Ni at the Mo(001)/TiN(001) coincidence interface, one solute atom per 0.79 nm², matched at 8:9 surface cells, rotated by 45°, TiN strained by -0.7% and -0.7%
functional: DFT (PBEsol)
remark: the same calculation in r2SCAN missed its lab check; an idealized interface, with no sites tried inside the TiN
Rice-Wang change in the work of separation per solute atom (negative if embrittling) (solute on the TiN fracture surface): 4.00 eV

Ag at the Cu(111)/TaN(0001) coincidence interface with Ta-terminated WC-type TaN, one solute atom per 0.66 nm², matched at 4:3 surface cells, rotated by 30°, TaN strained by -0.6% and -0.6%
functional: r2SCAN meta-GGA
remark: this method missed its lab check; an idealized interface, with no sites tried inside the TaN; the host has moments that may be an artifact; the conductor would break within itself first
Rice-Wang change in the work of separation per solute atom (negative if embrittling) (solute on the Cu fracture surface): -0.56 eV
change in the work of separation per area (solute on the Cu fracture surface): -0.14 J/m²

cobalt at the Σ5 (310)[001] symmetric tilt grain boundary in fcc copper, one solute atom per 0.81 nm²
functional: RPBE
remark: only its sign in r2SCAN was checked against measurements
Rice-Wang change in the work of separation per solute atom (negative if embrittling) (solute left where the cleavage finds it): 0.23 eV

Ta substituting for Al at the Σ3 (112)[1-10] symmetric tilt grain boundary in CsCl-type RuAl, one solute atom per 0.87 nm²
functional: r2SCAN meta-GGA
remark: not checked against measurements; the host has moments that may be an artifact
Rice-Wang change in the work of separation per solute atom (negative if embrittling) (solute left where the cleavage finds it): 0.89 eV
change in the work of separation per area (solute left where the cleavage finds it): 0.16 J/m²
free-surface segregation energy from a substitutional site in bulk RuAl (negative if bound) (solute left where the cleavage finds it): 0.76 eV

Ag at the Σ7 (321)[-111] symmetric tilt grain boundary in bcc Mo, one solute atom per 0.93 nm²
functional: RPBE
remark: only its sign in r2SCAN was checked against measurements
Rice-Wang change in the work of separation per solute atom (negative if embrittling) (solute left where the cleavage finds it): -0.65 eV

nickel at the coincidence-lattice interface of copper (111) with the nitrogen-terminated (111) face of TiN, one solute atom per 0.66 nm², matched at 4:3 surface cells, rotated by 30°, TiN strained by -2.4% and -2.4%
functional: r2SCAN meta-GGA
remark: this method missed its lab check; an idealized interface, with no sites tried inside the TiN
Rice-Wang change in the work of separation per solute atom (negative if embrittling) (solute on the TiN fracture surface): -0.19 eV
change in the work of separation per area (solute on the TiN fracture surface): -0.05 J/m²

Σ5 (310)[001] symmetric tilt coincidence-site-lattice boundary in CsCl-type RhAl with Co occupying the Rh site, one solute atom per 0.84 nm²
functional: r2SCAN meta-GGA
remark: not checked against measurements
Rice-Wang change in the work of separation per solute atom (negative if embrittling) (solute at its most stable site on either fracture surface): 0.06 eV
change in the work of separation per area (solute at its most stable site on either fracture surface): 0.01 J/m²
free-surface segregation energy from a substitutional site in bulk RhAl (negative if bound) (solute at its most stable site on either fracture surface): -0.08 eV

Σ5 (310)[001] symmetric tilt coincidence-site-lattice boundary in CsCl-type NiAl with Mg occupying the Ni site, one solute atom per 0.78 nm²
functional: RPBE
remark: not checked against measurements
Rice-Wang change in the work of separation per solute atom (negative if embrittling) (solute left where the cleavage finds it): -1.25 eV

Ir(111)/double-layer graphene coincidence interface containing F, one solute atom per 0.83 nm², matched at 13:16 surface cells, rotated by 13.9°, graphene strained by -0.5% and -0.5%
functional: rev-vdW-DF2
remark: the same calculation in r2SCAN missed its lab check; an idealized interface, with no sites tried inside the graphene
Rice-Wang change in the work of separation per solute atom (negative if embrittling) (solute on the Ir fracture surface): -0.80 eV

Si substituting for Al at the coincidence interface of RuAl(110) with Ti-terminated TiN(111), one solute atom per 1.64 nm², matched at 13:21 surface cells, rotated by 11.3°, TiN strained by 1.7% and -1.2%
functional: r2SCAN meta-GGA
remark: this method missed its lab check; an idealized interface, with no sites tried inside the TiN; the conductor would break within itself first
Rice-Wang change in the work of separation per solute atom (negative if embrittling) (solute on the TiN fracture surface): 3.36 eV
change in the work of separation per area (solute on the TiN fracture surface): 0.33 J/m²

S substituting for Si at the (103)[010] symmetric tilt grain boundary in C11b WSi2, one solute atom per 1.00 nm²
functional: r2SCAN meta-GGA
remark: not checked against measurements
Rice-Wang change in the work of separation per solute atom (negative if embrittling) (solute at its most stable site on either fracture surface): -3.12 eV
change in the work of separation per area (solute at its most stable site on either fracture surface): -0.50 J/m²
free-surface segregation energy from a substitutional site in bulk WSi2 (negative if bound) (solute at its most stable site on either fracture surface): -3.94 eV

nitrogen at the coincidence-lattice interface between Ru(0001) and the O-terminated (0001) face of α-quartz SiO2, one solute atom per 0.82 nm², matched at 13:4 surface cells, rotated by 13.9°, SiO2 strained by -0.9% and -0.9%
functional: r2SCAN meta-GGA
remark: this method missed its lab check; an idealized interface, with no sites tried inside the SiO2; the fracture surfaces are metastable; the bare oxygen-rich face may have a lower form
Rice-Wang change in the work of separation per solute atom (negative if embrittling) (solute on the Ru fracture surface): -1.19 eV
change in the work of separation per area (solute on the Ru fracture surface): -0.23 J/m²